r²SCAN+rVV10 gives Zr₁₀In₃Bi₃ [No. 189] a modulus of elasticity in shear of 47 GPa and a modulus of elasticity in tension of 124 GPa.